Computed values

Compound & Space group & Method & Density of electronic states g(E) within roughly 0.2 eV on either side of the Fermi level [states/eV per atom] \\
\hline
C$_3$Si & Pmm2 & PBE+D3(BJ) & 0.054 \\